## gaseous PH2Br⁺, doublet, cation of: bromophosphine
ωB97X-D3(BJ) results
P–H distance (center to ligand): 1.405 Å
P–Br distance: 2.086 Å
∠Br–P–H: 111 degrees
H–P–H angle: 110 degrees

## an extra Mn atom in amorphous SiO2, charge +2, Fermi level at mid-gap, mean over cells' lowest sites
PBEsol on r2SCAN geometries results
remark: not checked against measurements; a learned potential made the glass
incorporation energy with respect to bulk Mn: 3.21 eV
E$_{sol}$ (ref. free Mn atom): -1.34 eV

## InGaZnO4 (P2/m), Ga on Zn's site next to interstitial O, Ga and Zn ordered in rows, charge 0, spin 1/2, about C1 symmetry, nucleus: In with 6 O at 2.15 to 2.23 Å, 3.49 Å from the atom with the most spin
r2SCAN on HSE06 geometries results
remark: this charge is never the stable one; the isotropic part lacks core polarization
¹¹⁵In isotropic hyperfine constant: 2.59 MHz
axial component of the ¹¹⁵In hyperfine tensor, (A∥ − a$_{iso}$)/2: 0.35 MHz

## amorphous Ga-Zn oxide (Ga:Zn = 1:1), O atom (bonded to 2 Ga and 2 Zn; to 2 Ga and 1 Zn without the defect; 3.12 Å from the defect) at an O vacancy (charge 0; the missing O was bonded to 2 Ga and 1 Zn; nearest metals Zn at 1.6 Å, Ga at 1.6 Å, Ga at 2.7 Å, Zn at 3.7 Å and Ga at 3.7 Å)
HSE06 on r2SCAN geometries results
remark: such values missed their lab check; a learned potential made the glass
C_Q (e²qQ/h) of ¹⁷O: 5.43 MHz

## fluorinated monoclinic ZrO2(-111), with 18.0 F per nm², reaction Zr* + 4 F* + 2 H2(g) → Zr vacancy + ZrH2F2(g) + 2 HF(g) at a top Zr atom (originally bonded to already come out onto the surface, 6.4 Å from its site, and has 6 F), in a rebuilt form of the surface, 1.33 nm² cell
rev-vdW-DF2//r2SCAN+rVV10 results
remark: r2SCAN+rVV10 missed its lab check on which materials etch; the surface has many rebuilt forms, and lower ones may exist; the surface is metastable, as it has a lower form
total reaction energy per atom removed: 6.56 eV

## Ir(111) with one fcc-bound O atom per four top-layer Ir atoms (2×2 periodicity), surface Ir atom (bonded to 9 Ir, and to S of the adsorbate; 1.1 Å below the adsorbate-free surface's top heavy atom) beside intact adsorbed EtSH, surface coverage 0.98 nm⁻²
PBEsol ΔSCF on r2SCAN+rVV10 geometries results
remark: its lab check passed, but had no case like this
Ir 4f7/2 binding energy (referenced to the Fermi level, calibrated to one measured line): 60.52 eV
ΔBE(Ir 4f7/2) vs. the substrate peak: -0.29 eV

## loss of one H atom from adsorbed CH$_3$CCHCCH$_2$ to the Al/Sc-terminated Al$_3$Sc(111) surface, leaving CH$_2$CCHCCH$_2$* and H*
r2SCAN+rVV10//rev-vdW-DF2 results
remark: the same calculation in rev-vdW-DF2 missed its lab check
transition-state energy relative to the adsorbed reactant: 0.91 eV

## gaseous Ru(OAc)2, name: bis(acetato)ruthenium
ωB97M-V//ωB97X-D3(BJ) results
ruthenium 4d content of the orbital vacated by vertical electron removal: 90 %
carbon 2p content of the orbital vacated by vertical electron removal: 6 %
RMS radius of the vertically ionized orbital: 1.3 Å

## amorphous HfO$_2$ with 6.7 OH/nm², reaction O-H* + HfCp(NMe2)3 → O-Hf(C5H5)(NMe2)2* + HNMe2 (HfCp(NMe2)3 = (cyclopentadienyl)tris(dimethylamido)hafnium) at a full inhibitor layer of methanethiol (bound by MeSH + OH* → CH3S* + H2O; 3.3 per nm²), less one molecule per cell,, simulation cell cross-section 1.19 nm²
HSE06-D3(BJ)//r2SCAN+rVV10 results
remark: not checked against measurements; a spectator ligand has slipped on or left its metal; one patch of a glass that a learned potential made
reaction energy to the adsorbed products, relative to the separated reactants: -1.63 eV

## otherwise uncovered (10$\bar{1}$0) GaN at a lateral lattice strain of +3.0%, reaction H* + H* → H2(g) (recombinative desorption) at two bonded surface atoms (Ga-H and N-H), periodic surface cell, 1.40 nm²
r2SCAN+rVV10 results
remark: not checked against measurements
reaction energy including product desorption: 1.88 eV
energy change of reaction up to the adsorbed products: 1.73 eV
desorption energy E$_{des}$ (gaseous product): 0.14 eV

## SiCl$_4$ adsorbed on Si(111) with monolayer OH termination of the top Si atoms, 0.87 intact molecules per nm²
r2SCAN+rVV10 results
remark: an idealized termination
shortest O-H···Cl hydrogen bond length, from surface H to acceptor Cl: 2.54 Å
maximum change in Si–Cl bond length upon adsorption: 0.005 Å

## wurtzite-phase AlN in which phosphorus occupies 8.33% of the anion positions, Al$_{48}$P$_4$N$_{44}$ supercell, zero stress, monodomain
r2SCAN+rVV10 results
remark: not checked against measurements
piezoelectric modulus e$_{33}$: 1.54 C/m2
piezoelectric modulus e$_{31}$: -0.50 C/m2
piezoelectric modulus e$_{15}$: -0.28 C/m2
effective thin-film piezoelectric coefficient e$_{31}$,f: -0.92 C/m2

## molybdenum (Mo) (Im$\bar{3}$m, no. 229), substitutional In (Mo site) at the mixed-character 1/2⟨111⟩ dislocation with 71° between line and Burgers vector, b = 1/2⟨111⟩, line direction ⟨111⟩, slip plane (110), defect spacing of 8.1 Å along the line
DFT (PBEsol) results
d$_{NN}$(In) in the bulk: 2.77 Å
Löwdin charge of In in the bulk: -0.80 e

## amorphous WO$_3$ surface bearing 4.1 OH groups per square nanometer, a model of the native oxide on W metal, reaction Ru(tmm)(CO)3 → Ru(tmm)(CO)2* + CO (Ru(tmm)(CO)3 = tricarbonyl(trimethylenemethane)ruthenium) at a full inhibitor layer of acetic acid (bound by AcOH + OH* → C2H3O2* + H2O; 3.4 per nm²), less one molecule per cell,, simulation cell cross-section 1.46 nm²
HSE06-D3(BJ)//r2SCAN+rVV10 results
remark: not checked against measurements; one patch of a glass that a learned potential made; the separated products may be too high
ΔE$_r$ for non-interacting reactants going to non-interacting products: 0.83 eV

## the (41-51) twin boundary in hcp Ru
LAK + Landauer transport results
remark: the same calculation in r2SCAN missed its lab check
specific resistance (resistance × area): 0.771 fΩ m²
average probability of electron reflection: 53.1 %
specific Landauer conductance (per unit area): 0.6883 ×10¹⁵ S/m²

## In-Zn-O in the amorphous phase (In:Zn at. ratio 1:3), O atom (bonded to 4 Zn at 1.95 to 1.97 Å), undefected host, quenched structure no. 2
LAK on r2SCAN geometries results
remark: such values missed their lab check; a learned potential made the glass
C_Q (e²qQ/h) of ¹⁷O: 3.45 MHz